Q: What does PBEsol give for SnGe5Se3Te2S (space group Cm)?
A: The computed band gap is 0.25 eV.